Calculated properties

Calculations on SrZn2As2 in P-3m1 with r2SCAN yield a formation enthalpy of -0.81 eV/atom.

With r²SCAN+rVV10, we obtain for LiGa6Si in Imm2 a formation enthalpy of -0.09 eV/atom.

Calculations on CoVO4 in P2/c with r²SCAN+U yield a formation enthalpy of -1.78 eV/atom.

With r2SCAN, we obtain for Zn4Si in P-3m1 a formation enthalpy of 0.12 eV/atom.

With r2SCAN, we obtain for Cs11In2O6 in P21/c a formation enthalpy of -1.07 eV/atom.

Calculations on Li3HfTa2Ir3Ga2Si in Imm2 with HSE06 yield a formation enthalpy of -0.82 eV/atom.

With B3LYP, we obtain for Li2Ti3Pt2AuAl3 in Imm2 a formation enthalpy of -0.92 eV/atom.

Calculations on Mg6Zr2Zn in I4/mmm with r²SCAN+rVV10 yield a formation enthalpy of -0.04 eV/atom.

Calculations on SiP in P-3m1 with HSE06 yield a formation enthalpy of -0.17 eV/atom. Experimentally, SiP (Cmc21) has a formation enthalpy of -62 kJ/mol (298 K, relative to white phosphorus).

Calculations on ordered K1.5Na0.5BeF4 in P-3m1 with r2SCAN yield a formation enthalpy of -3.31 eV/atom.

With r²SCAN+rVV10, we obtain for KCa3GaAl2Ge3O14 in Cm a formation enthalpy of -2.66 eV/atom.

Calculations on BaPb3Fe2Nb2O12 in P42nm with r2SCAN yield a formation enthalpy of -2.18 eV/atom.

Calculations on CsPrCuTe3 in Cmcm with optB86b-vdW yield a formation enthalpy of -0.93 eV/atom.

Calculations on PbGa2Al3TaO11 in P63mc with r2SCAN yield a formation enthalpy of -2.72 eV/atom.

With r²SCAN+rVV10, we obtain for Rb2AgGaAs2 in Ibam a formation enthalpy of -0.47 eV/atom.

With r²SCAN+U, we obtain for La2FeInO6 in C2/m a formation enthalpy of -2.83 eV/atom.